One impact of a neutral 5 eV H atom on amorphous SiO2 slab bearing 1.4 free OH groups per square nanometer (incidence ⊥ surface, O 0.34 Å off the incident axis at depth 0.6 Å, Si 1.46 Å off it at depth 1.2 Å, slab T = 0 K, depth from the top host atom (+ below, − above)) was studied in r2SCAN molecular dynamics (remark: one trajectory, not a mean; a learned potential made the glass), where its kinetic energy (KE) of the bombarding particle after 0.3 fs equals 5.02 eV, its kinetic energy (KE) of the bombarding particle after 2.3 fs equals 4.96 eV, its kinetic energy (KE) of the bombarding particle after 4.4 fs equals 4.50 eV, its kinetic energy (KE) of the bombarding particle after 6.7 fs equals 3.32 eV, its kinetic energy (KE) of the bombarding particle after 8.2 fs equals 1.04 eV and its kinetic energy (KE) of the bombarding particle after 9.9 fs equals 2.82 eV.